{"formula": "Cs2PbSn2Te4", "sg": "C2/m", "xc": "DFT-PBEsol", "remark": "doubtful", "mean electron effective mass [m_e]": 0.25}
{"formula": "Ta6Ru5Rh", "case": "(100)-oriented film, about 12 Å thick ({110} on the underlying tetragonal axes), with Mn for the outermost Ru", "xc": "DFT-r2SCAN", "density of states within about 0.2 eV of the Fermi level [states/eV per atom]": 0.889, "spin polarisation near the Fermi level [%]": -17.82, "largest spin moment on one atom [μB]": 3.718}